First-principles data

1. monoclinic ZrO2 [P21/c], vacancy on Zr's site, charge -4, no free-carrier scattering, averaged over directions: HSE06 (partly with r²SCAN force constants) + T-matrix and Boltzmann transport (remark: the same calculation in r2SCAN missed its lab check on dopants that give free carriers; the defect's scattering is probably a little low; the change in the bonds probably reaches beyond the atoms calculated; the host's anharmonic force constants fit less well than usual; a lower structure may have been missed; this charge state may not be the stable one) threshold defect concentration (lowering the lattice thermal conductivity at 300 K by 10%) 1.9e+19 cm⁻³, threshold defect concentration (lowering the lattice thermal conductivity at 300 K by 50%) 2.9e+20 cm⁻³